Calculated properties

* amorphous In-Ga-Zn oxide (In:Ga:Zn = 1:4:1), O atom (bonded to 2 Ga and 1 Zn; 3.20 Å from the defect) at an O vacancy holding one H (charge +1; as H on metal; the missing O was bonded to 1 In, 2 Ga and 1 Zn; nearest metals Ga at 1.8 Å, Zn at 2.1 Å, Ga at 2.3 Å, In at 2.4 Å and Ga at 3.5 Å): LAK on r²SCAN geometries (remark: such values missed their lab check; a learned potential made the glass) quadrupole coupling C_Q of ¹⁷O 3.91 MHz
* non-crystalline InGaZnO₄, O atom (bonded to 2 In, 1 Ga and 1 Zn; 2.74 Å from the defect) at an O vacancy (charge +2; the missing O was bonded to 2 In and 2 Ga; nearest metals In at 2.2 Å, Ga at 2.3 Å, Ga at 2.4 Å, In at 2.7 Å and Ga at 3.3 Å): DFT (r2SCAN) (remark: such values missed their lab check; a learned potential made the glass) quadrupole coupling C_Q of ¹⁷O 1.28 MHz, field-gradient asymmetry η 0.69
* amorphous ternary oxide containing gallium and zinc in a mole ratio of 2 to 1, O atom (bonded to 3 Ga; 2.64 Å from the defect) at an O vacancy holding one H (charge -1; as H on metal; the missing O was bonded to 2 Ga and 2 Zn; nearest metals Ga at 1.8 Å, Zn at 2.1 Å, Zn at 2.1 Å, Ga at 2.4 Å and Ga at 3.3 Å): DFT (r2SCAN) (remark: such values missed their lab check; a learned potential made the glass; metals trap two of the electrons; includes a lasting rearrangement of the glass) quadrupole coupling C_Q of ¹⁷O 5.24 MHz, field-gradient asymmetry η 0.33
* amorphous ternary oxide containing indium and gallium in a mole ratio of 1 to 2, O atom (bonded to 2 In and 1 Ga; to 3 In and 1 Ga without the defect; 2.79 Å from the defect) at an O vacancy (charge +2; the missing O was bonded to 2 In and 1 Ga; nearest metals In at 2.1 Å, Ga at 2.2 Å, In at 2.5 Å, In at 2.9 Å and In at 3.1 Å): DFT (r2SCAN) (remark: such values missed their lab check; a learned potential made the glass; includes a lasting rearrangement of the glass) quadrupole coupling C_Q of ¹⁷O 3.86 MHz, field-gradient asymmetry η 0.07
* amorphous ternary oxide containing indium and zinc in a mole ratio of 1 to 3, O atom (bonded to 1 In and 3 Zn; 3.02 Å from the defect) at an O vacancy (charge 0; the missing O was bonded to 1 In and 3 Zn; nearest metals Zn at 1.6 Å, Zn at 1.8 Å, Zn at 1.8 Å, In at 2.6 Å and Zn at 3.1 Å): LAK on r²SCAN geometries (remark: such values missed their lab check; a learned potential made the glass) quadrupole coupling C_Q of ¹⁷O 2.47 MHz
* amorphous ternary oxide containing indium and gallium in a mole ratio of 2 to 1, O atom (bonded to 4 In; 2.82 Å from the defect) at an O vacancy holding one H (charge -1; as H on metal; the missing O was bonded to 2 In and 2 Ga; nearest metals In at 1.9 Å, Ga at 1.9 Å, Ga at 2.1 Å, In at 2.6 Å and Ga at 3.5 Å): HSE06 on r²SCAN geometries (remark: such values missed their lab check; a learned potential made the glass; metals trap two of the electrons, and in HSE06 such forms are almost never as stable as charge +1) quadrupole coupling C_Q of ¹⁷O -2.18 MHz
* amorphous ternary oxide containing gallium and zinc in a mole ratio of 5 to 1, O atom (bonded to 2 Ga and 1 Zn; to 3 Ga without the defect; 3.12 Å from the defect) at an O vacancy (charge +2; the missing O was bonded to 2 Ga and 1 Zn; nearest metals Zn at 2.2 Å, Ga at 2.4 Å, Ga at 2.9 Å, Zn at 3.3 Å and Ga at 3.3 Å): LAK on r²SCAN geometries (remark: such values missed their lab check; a learned potential made the glass; includes a lasting rearrangement of the glass) quadrupole coupling C_Q of ¹⁷O 5.56 MHz
* amorphous In-Ga-Zn oxide (In:Ga:Zn = 1:3:2), O atom (bonded to 2 Ga and 1 Zn at 1.83 to 1.92 Å) (the lower in coupling of 2 such), defect-free, quenched sample 8: r²SCAN with semicore states (remark: such values missed their lab check; a learned potential made the glass) quadrupole coupling C_Q of ¹⁷O 5.48 MHz
* amorphous InGaZnO_x (In/Ga/Zn molar ratio 3/2/1), O atom (bonded to 2 In and 1 Ga; to 2 In, 1 Ga and 1 Zn without the defect; 2.65 Å from the defect) at an O vacancy holding one H (charge -1; as H on metal; the missing O was bonded to 1 In, 1 Ga and 1 Zn; nearest metals In at 1.7 Å, Ga at 1.8 Å, Ga at 2.7 Å, Ga at 3.1 Å and In at 3.7 Å): LAK on r²SCAN geometries (remark: such values missed their lab check; a learned potential made the glass; metals trap two of the electrons, and in HSE06 such forms are almost never as stable as charge +1; includes a lasting rearrangement of the glass) quadrupole coupling C_Q of ¹⁷O 5.25 MHz
* amorphous In-Ga oxide (In:Ga = 3:1), O atom (bonded to 3 In and 1 Ga at 2.04 to 2.24 Å), defect-free, quenched sample 6: LAK on r²SCAN geometries (remark: such values missed their lab check; a learned potential made the glass) quadrupole coupling C_Q of ¹⁷O -2.43 MHz
* amorphous In-Ga-Zn oxide (In:Ga:Zn = 2:3:1), O atom (bonded to 2 In and 2 Ga; 3.38 Å from the defect) at interstitial H (charge +1; as a hydroxyl; nearest metals Ga at 2.6 Å, Ga at 2.6 Å, In at 2.7 Å, Zn at 2.8 Å and Ga at 2.8 Å): DFT (r2SCAN) (remark: such values missed their lab check; a learned potential made the glass; includes a lasting rearrangement of the glass) quadrupole coupling C_Q of ¹⁷O -3.86 MHz, field-gradient asymmetry η 0.50
* non-crystalline Ga₂O₃, O atom (bonded to 3 Ga at 1.78 to 1.93 Å), defect-free, quenched sample 6: r²SCAN with semicore states (remark: such values missed their lab check; a learned potential made the glass) quadrupole coupling C_Q of ¹⁷O 5.66 MHz
* amorphous InGaZnO_x (In/Ga/Zn molar ratio 3/1/2), O atom (bonded to 2 In and 2 Zn; 2.97 Å from the defect) at interstitial H (charge -1; as a hydroxyl; nearest metals In at 2.5 Å, In at 2.6 Å, Zn at 2.6 Å, Zn at 2.7 Å and Zn at 2.7 Å): DFT (r2SCAN) (remark: such values missed their lab check; a learned potential made the glass; metals trap two of the electrons, and in HSE06 such forms are almost never as stable as charge +1; includes a lasting rearrangement of the glass) quadrupole coupling C_Q of ¹⁷O -2.74 MHz, field-gradient asymmetry η 0.86
* amorphous InGaZnO_x (In/Ga/Zn molar ratio 4/1/1), O atom (bonded to 2 In and 2 Ga; to 1 In and 2 Ga without the defect; 3.52 Å from the defect) at an O vacancy (charge 0; the missing O was bonded to 4 In; nearest metals In at 2.0 Å, In at 2.1 Å, In at 2.5 Å, In at 2.7 Å and Ga at 3.4 Å): DFT (r2SCAN) (remark: such values missed their lab check; a learned potential made the glass) quadrupole coupling C_Q of ¹⁷O 4.46 MHz, field-gradient asymmetry η 0.48
* amorphous Ga-Zn oxide (Ga:Zn = 1:1), O atom (bonded to 2 Ga and 1 Zn; 3.55 Å from the defect) at an O vacancy holding one H (charge -1; as H on metal; the missing O was bonded to 2 Ga and 1 Zn; nearest metals Ga at 1.9 Å, Zn at 2.1 Å, Ga at 2.6 Å, Zn at 3.0 Å and Zn at 3.1 Å): HSE06 on r²SCAN geometries (remark: such values missed their lab check; a learned potential made the glass; metals trap two of the electrons) quadrupole coupling C_Q of ¹⁷O 5.30 MHz
* amorphous Ga-Zn oxide (Ga:Zn = 1:5), O atom (bonded to 4 Zn; 3.34 Å from the defect) at an O vacancy holding two H (charge 0; as two H on metals; the missing O was bonded to 4 Zn; nearest metals Zn at 1.6 Å, Zn at 2.1 Å, Zn at 2.1 Å, Zn at 2.7 Å and Zn at 3.5 Å): DFT (r2SCAN) (remark: such values missed their lab check; a learned potential made the glass; includes a lasting rearrangement of the glass) quadrupole coupling C_Q of ¹⁷O -1.81 MHz, field-gradient asymmetry η 0.67
* amorphous ternary oxide containing indium and gallium in a mole ratio of 1 to 5, O atom (of a hydroxyl; neighbours Ga at 1.88 Å (which has 4 O), Ga at 1.89 Å (5 O); H at 1.043 Å; 1.04 Å from the defect) at interstitial H (charge +1; as a hydroxyl; nearest metals Ga at 2.3 Å, Ga at 2.6 Å, Ga at 2.8 Å, Ga at 2.8 Å and Ga at 2.8 Å): LAK on r²SCAN geometries (remark: such values missed their lab check; a learned potential made the glass) quadrupole coupling C_Q of ¹⁷O 4.68 MHz, field-gradient asymmetry η 0.53
* amorphous ternary oxide containing indium and gallium in a mole ratio of 1 to 1, O atom (bonded to 4 In; to 3 In without the defect; 2.80 Å from the defect) at an O vacancy holding one H (charge +1; as H on metal; the missing O was bonded to 3 In and 1 Ga; nearest metals In at 2.5 Å, In at 2.5 Å, In at 2.7 Å, Ga at 2.7 Å and In at 3.0 Å): HSE06 on r²SCAN geometries (remark: such values missed their lab check; a learned potential made the glass; includes a lasting rearrangement of the glass; the sign means little, as η is near 1) quadrupole coupling C_Q of ¹⁷O -2.63 MHz
* amorphous InGaZnO_x (In/Ga/Zn molar ratio 3/1/1), O atom (bonded to 2 In and 1 Ga; 2.84 Å from the defect) at an O vacancy (charge 0; the missing O was bonded to 2 In and 1 Ga; nearest metals In at 1.4 Å, Ga at 1.8 Å, In at 2.9 Å, In at 3.3 Å and Zn at 3.5 Å): HSE06 on r²SCAN geometries (remark: such values missed their lab check; a learned potential made the glass; includes a lasting rearrangement of the glass) quadrupole coupling C_Q of ¹⁷O 6.21 MHz
* amorphous ternary oxide containing indium and zinc in a mole ratio of 5 to 1, O atom (bonded to 2 In and 2 Zn; 3.59 Å from the defect) at an O vacancy (charge +2; the missing O was bonded to 3 In and 1 Zn; nearest metals In at 2.2 Å, In at 2.3 Å, Zn at 2.7 Å, In at 2.7 Å and In at 3.4 Å): DFT (r2SCAN) (remark: such values missed their lab check; a learned potential made the glass) quadrupole coupling C_Q of ¹⁷O 1.25 MHz, field-gradient asymmetry η 0.70
* non-crystalline In₂O₃, O atom (bonded to 3 In at 2.06 to 2.13 Å), defect-free, quenched sample 7: LAK on r²SCAN geometries (remark: such values missed their lab check; a learned potential made the glass) quadrupole coupling C_Q of ¹⁷O 1.81 MHz
* amorphous InGaZnO_x (In/Ga/Zn molar ratio 2/1/3), O atom (bonded to 1 In and 3 Zn; 3.72 Å from the defect) at interstitial H (charge +1; as a hydroxyl; nearest metals Zn at 2.4 Å, In at 2.5 Å, Zn at 2.7 Å, In at 2.7 Å and Ga at 3.0 Å): DFT (r2SCAN) (remark: such values missed their lab check; a learned potential made the glass; includes a lasting rearrangement of the glass) quadrupole coupling C_Q of ¹⁷O 3.21 MHz, field-gradient asymmetry η 0.52
* amorphous ternary oxide containing gallium and zinc in a mole ratio of 1 to 2, O atom (bonded to 1 Ga and 3 Zn; 3.40 Å from the defect) at an O vacancy (charge +2; the missing O was bonded to 1 Ga and 3 Zn; nearest metals Zn at 2.1 Å, Ga at 2.3 Å, Zn at 2.5 Å, Zn at 2.7 Å and Zn at 2.9 Å): HSE06 on r²SCAN geometries (remark: such values missed their lab check; a learned potential made the glass; includes a lasting rearrangement of the glass) quadrupole coupling C_Q of ¹⁷O -2.46 MHz
* amorphous InGaZnO_x (In/Ga/Zn molar ratio 5/1/6), O atom (bonded to 2 In and 2 Zn at 1.93 to 2.19 Å), defect-free, quenched sample 6: r²SCAN with semicore states (remark: such values missed their lab check; a learned potential made the glass) quadrupole coupling C_Q of ¹⁷O 1.52 MHz